Formula & Symmetry & System & Method & Result \\
\hline
trigonal ordered In$_{0.5}$Ga$_{0.5}$S & P3m1, trigonal & - & r2SCAN+D3(BJ) & hole eff. mass (directional harmonic avg.) 0.355 m_e \\
monoclinic MgSn$_{2}$GeO$_{4}$ & Pm, monoclinic & sheet, N = 2 layers & LDA & hole eff. mass (directional harmonic avg.) 1.492 m_e \\
rhombohedral ordered Mg$_{0.5}$Zn$_{0.5}$Se & R3m, rhombohedral & - & PBEsol & hole eff. mass (directional harmonic avg.) 0.299 m_e \\
Li8Se3S & Pm-3m & - & PBEsol & hole eff. mass (directional harmonic avg.) 0.587 m_e; VRH shear modulus G 28.38 GPa; modulus of elasticity (Hill average) 67.69 GPa; maximum zone-centre vibrational frequency of the computational cell 477.8 cm⁻¹; Li$_{2}$Se–Li$_{2}$S mixing energy (Fm$\bar{3}$m endmembers as reference) 4.606 meV/atom; VRH Poisson's ratio 0.193 \\